Computed values

Compound & Space group & Theory & Remark & Result & expt. \\
\hline
EuMg2Sb2 & P-3m1, trigonal & HSE06+D3 & - & Eu spin moment 6.95 μB & - \\
K2EuSiSe5 & P21/c, monoclinic & vdW-DF3-opt2 & - & Eu spin moment 6.74 μB & - \\
EuZnGeS4 & Fddd & HSE06+D3 & - & Eu spin moment 6.91 μB & - \\
rock salt EuSe & - & BLYP & - & Eu spin moment 6.84 μB & ordered moment 6.96 μB (NaCl type, for Eu, extrapolated to 0 K) \\
K2EuGeSe5 & P21/c, monoclinic & vdW-DF2 & it relaxed far from the starting structure & Eu spin moment 6.75 μB & - \\
orthorhombic EuMnO3 & - & GGA-PBEsol & - & Eu spin moment 6.25 μB; Mn spin moment 2.57 μB & - \\
EuCdGeSe4 & Ama2, orthorhombic & HSE & - & Eu spin moment 6.94 μB & - \\
KEuSiS4 & P21 & revPBE+D3 & - & Eu spin moment 6.36 μB & - \\